When Cu6Nb2NiTi in P4mm, No. 99 is calculated with SCAN (remark: doubtful: it includes the strain energy of another functional's geometry), the formation energy is -0.02 eV/atom.